First-principles data

[PBE] InGa2P3 (space group Cmc21), uniaxial [100] strain of -1%: m_e* = 0.09 m_e
[PBE+D3] Zn3Cd4SeTe6 (space group Cm): m_e* = 0.07 m_e
[PBEsol] LaLuAl2O6 (space group I-42m), (001) in-plane biaxial strain of -1%: m_e* = 0.71 m_e
[PBEsol] GeSiO4 (space group Fmmm), at 4 GPa: m_e* = 0.55 m_e
[AM05] ordered Ba0.5Sr0.5ZrO3 (space group Amm2), uniaxial [001] strain of +2.4%, laterally clamped: m_e* = 0.55 m_e
[r²SCAN] LuYO3 (space group P3m1): m_e* = 0.80 m_e
[PBE] Zn6GaAl3O12 (space group Cm), +2% uniaxial strain along [001], other dimensions held: m_e* = 0.24 m_e
[WC] Sc2GeSiO7 (space group Cm): m_e* = 2.34 m_e
[mBJ] ordered Hf0.25Zr0.25Ti0.5O2 (space group C222), uniaxial [010] strain of +1.5% (remark: doubtful): m_e* = 1.16 m_e
[LDA] KO3Br (space group R3m), +4.5% [0001]/[11-20] shear strain: m_e* = 0.54 m_e
[PBE] zinc-blende AlAs (space group F-43m), at 3 GPa: m_e* = 0.31 m_e; vs experimental value: AlAs (zinc blende, F-43m) at ambient pressure: electron mass = 0.71 m_e (density-of-states)
[r²SCAN] Ga4Al2P5As (space group Pmm2), uniaxial [010] strain of -1%: m_e* = 0.39 m_e